Simulation summary

DFT (PBE) gives Ti substituting for Sc in half-Heusler ScAuSn (F-43m) (1 in 8) a lattice constant a of 6.493 Å, a mean distance from the doped site to its 4 nearest neighbours of 2.766 Å and a change in volume per atom of -0.864 %.